Calculations on an indium–indium defect pair ($\mathrm{In_{Si}}$–$\mathrm{In_{Si}}$) in diamond cubic Si (charge -1, spin 1/2, about D3d symmetry, nucleus: Si with 3 Si at 2.33 to 2.34 Å and 1 In at 2.51 Å, 2.51 Å from the atom with the most spin, mean of 6 alike) with r²SCAN on HSE06 geometries (remark: the isotropic part lacks core polarization) yield an A$_{iso}$(²⁹Si) of -7.20 MHz and an anisotropic ²⁹Si hyperfine constant b (A∥ = a + 2b) of -3.01 MHz.
Calculations on iron on the silicon site in alpha-quartz SiO$_2$ (P3$_2$21, No. 154) (charge 0, spin 2, about C2 symmetry, nucleus: Si with 4 O at 1.60 to 1.62 Å, 3.2 Å from the atom with the most spin, mean of 2 alike) with HSE06 (remark: the isotropic part lacks core polarization) yield an A$_{iso}$(²⁹Si) of -8.51 MHz and an anisotropic ²⁹Si hyperfine constant b (A∥ = a + 2b) of -0.99 MHz.
With PBEsol on HSE06 geometries, we obtain for B on C's site next to interstitial H in 4H-SiC (P63mc) (4H polytype, charge -1, spin 1/2, on the quasi-cubic site of C, about Cs symmetry, nucleus: Si with 1 H at 1.70 Å, 3 C at 1.87 to 1.89 Å and 1 B at 1.99 Å, 1.7 Å from the atom with the most spin) (remark: this charge is never the stable one; rough, as it's sensitive to the k-mesh; the isotropic part lacks core polarization) an A$_{iso}$(²⁹Si) of -123 MHz and an anisotropic ²⁹Si hyperfine constant b (A∥ = a + 2b) of -2.17 MHz.
Calculations on an oxygen interstitial defect in β-Si$_3$N$_4$ (charge -1, spin 1/2, about Cs symmetry, nucleus: Si with 4 N at 1.72 to 1.74 Å, 2.82 Å from the atom with the most spin, mean of 2 alike) with r²SCAN on HSE06 geometries (remark: this charge is never the stable one; the isotropic part lacks core polarization) yield an A$_{iso}$(²⁹Si) of 3.23 MHz and an anisotropic ²⁹Si hyperfine constant b (A∥ = a + 2b) of -0.84 MHz.